Computed values

* orthorhombic Ti₆Hf₂N₈Te (Cmmm, #65): r2SCAN meta-GGA E_form -1.77 eV/atom
* tetragonal Ga₄In₂S₉ (P4̄n2, #118): r2SCAN+rVV10 net magnetization 0.00 μ_B/atom
* Fe2NiSi3 (P212121), no spin: r2SCAN meta-GGA average volume per atom 10.7 Å3/atom
* Cu4Te5S (Pmmn), (100) surface: r2SCAN meta-GGA workfunction 5.08 eV
* tetragonal Pd₄ZrHfBa₂ (P4/mmm, #123): r2SCAN meta-GGA average volume per atom 23.1 Å3/atom
* tetragonal Cr₅FeCa₆O₂₄ (I4̄m2, #119), element: O: r2SCAN+U E_f(V_O) at the surface 0.47 eV
* orthorhombic AlW₂GeB₂ (Amm2, #38): DFT (PBEsol) modulus of elasticity in shear 140 GPa, elastic modulus 351 GPa
* monoclinic Ga₂Ni₇O₁₀ (P2₁/m, #11): r2SCAN+U calculated direct gap Eg^dir 2.82 eV
* hexagonal AlTi₃B₃Sb (P6̄m2, #187): r2SCAN meta-GGA ρ_calc 4.87 g/cc, E_coh per atom 5.59 eV/atom, N(EF) 0.296 per eV per atom
* cubic Zn₄GeSiO₈ (F4̄3m, #216): r2SCAN meta-GGA incompressibility 201 GPa
* monoclinic TiSi₃₉C₄₀ (010) (Pm, #6): r2SCAN meta-GGA r2SCAN-calculated energy of nondissociative adsorption of CH₄ -0.10 eV
* rhombohedral V₄Al₃TlO₁₆ (R3̄, #148): r2SCAN+rVV10 ρ_calc 4.03 g/cc, formation energy with respect to competing phases 114 meV atom⁻¹, E_coh per atom 5.80 eV/atom
* tetragonal In₂CuAgTe₄ (103) (I4̄2m, #121): r2SCAN+rVV10 γ_surf 0.46 J m-2
* K2Ba5Mg3H18 (R-3m): DD-RSH-CAM with spin-orbit coupling calculated DD-RSH-CAM minimum direct gap minus fundamental gap 0.06 eV
* RbGa3O5 (P212121): r2SCAN meta-GGA calculated E_gap 3.02 eV
* tetragonal Pt₈Hf (I4/mmm, #139): r2SCAN meta-GGA ρ_calc 20.52 g/cc, formation energy with respect to competing phases -33 meV atom⁻¹, E_coh per atom 6.32 eV/atom, N(EF) 0.93 per eV per atom